Calculated properties

crystal	symmetry	method	result	lab value
cubic VCrRuAl	F-43m	r2SCAN meta-GGA	unscreened plasma energy of free electrons 3.25 eV; lowest plasmon 19.68 eV; sunlight absorbed by an opaque piece 48 %; daylight through a 10 nm film 19 %; mean interband ε2 from 800 to 2500 nm 18	-
tetragonal La2RhIr3Ga4	P-4m2	r2SCAN meta-GGA	unscreened plasma energy of free electrons 3.66 eV; least unscreened plasma energy over polarisations 2.84 eV; lowest plasmon 13.60 eV; sunlight absorbed by an opaque piece 42 %; daylight through a 10 nm film 21 %; width of hyperbolic range 0.00 eV	-
fcc Ag	-	r2SCAN meta-GGA	unscreened plasma energy of free electrons 9.33 eV; lowest plasmon 3.26 eV; interband onset 3.30 eV; width of clear window above plasmon 0.05 eV; plasmonic quality −ε1/ε2 at 633 nm 15; sunlight absorbed by an opaque piece 6 %	plasma energy 9.2 eV (Drude fit with constant interband permittivity)
tetragonal La2Cu3Zn4Ga	P-4m2	r2SCAN meta-GGA	unscreened plasma energy of free electrons 3.71 eV; least unscreened plasma energy over polarisations 2.52 eV; lowest plasmon 12.62 eV; plasmonic quality −ε1/ε2 at 633 nm 0.70; sunlight absorbed by an opaque piece 32 %; daylight through a 10 nm film 30 %	-